* In2Ga3Al2P7 in R3m, -1.5% uniaxial strain along [1-100]: PBEsol hole eff. mass (directional harmonic avg.) 0.283 m_0, strain energy E_s 1.797 meV atom⁻¹, uniaxial stress (+ tensile, − compressive) -1.714 GPa
* Sr₂CdH₆ in P-3m1: HSE06 (remark: doubtful: it includes the strain energy of another functional's geometry) enthalpy of formation -0.31 eV/atom
* MgVO₃ in Cmcm: HSE06 cell length a 5.259 Å, unit-cell edge length b 10.09 Å, lattice parameter c 5.221 Å, mass density 2.956 g/cc, average nearest-neighbour interatomic distance 1.820 Å, shortest bond length from O to its first coordination sphere 1.639 Å
* Fr₂ZrH₆ in P-3m1: HSE06 mass density 4.640 g/cc, average nearest-neighbour interatomic distance 2.279 Å, cell length a 6.630 Å, lattice parameter c 5.108 Å, ⟨d⟩ from the Zr site to its 6 NNs 1.990 Å
* Cu2Sb-type MnAlGe, -1.5% (001) biaxial strain: r²SCAN average DOS within approximately ±0.2 eV of the Fermi level 0.310 states/eV per atom, spin polarization near the Fermi level 31.74 %, maximum site-projected spin moment 2.261 μB; vs expt.: unstrained MnAlGe (Cu2Sb type, P4/nmm): ordered moment = 1.7 μB (for Mn, M(I) site)
* TaWMo₃ in Cm, -2.4% (001) biaxial strain: PBEsol average DOS within approximately ±0.2 eV of the Fermi level 0.469 states/eV per atom, strain energy E_s 24.00 meV atom⁻¹, average in-plane normal stress (+ tensile, − compressive) -10.30 GPa
* GaAlPAs in P3m1, (0001)-plane biaxial strain: +3%, cell clamped out of plane: PBEsol+D3(BJ) hole eff. mass (directional harmonic avg.) 0.199 m_0, strain energy E_s 22.75 meV atom⁻¹, average in-plane normal stress (+ tensile, − compressive) 5.446 GPa
* Zn2GeSiAs4 in I-42m: MACE-MPA-0 (machine-learned potential) lowest optical phonon frequency at Γ (imaginary shown as negative) 72.21 cm^-1